Computed values

lithium strontium aluminum fluoride (#163)
functional: DFT-r2SCAN
formation energy: -3.9 eV per atom

Sr2CdF6 (I4/mmm), (103) surface
functional: r2SCAN+rVV10
ionization energy: 8.0 eV

BaAc₂O₄ (#166)
functional: DFT-r2SCAN
volumetric mass density: 8.05 g/cm^3
E_compound − E_competing phases: 8 meV atom⁻¹
atomisation energy per atom: 6.26 eV per atom

Y₄Si₂O₇S₃ (#141), (001) surface
functional: DFT-r2SCAN
energy of adsorption of H₂O using the density functional chosen for this attempt: -1.16 eV

Cu₂CdSn₃S₈ (#166), nonmagnetic calculation
functional: DFT-r2SCAN
formation energy: -0.5 eV per atom

MgNi₂₁In₆N₇ (#148)
functional: DFT-r2SCAN
formation energy: -0.1 eV per atom

ScHf₂CN₂ (#129)
functional: DFT-r2SCAN
formation energy: -1.8 eV per atom

SmPt₃Ge (#99), (110) surface
functional: DFT-r2SCAN
γ_surf: 1.4 J m-2